First-principles data

We ran PBEsol on the (101) surface of ZrNb2N in P4/nmm (9.4 Å film) and found that its specific surface energy is 2.59 J/m^2.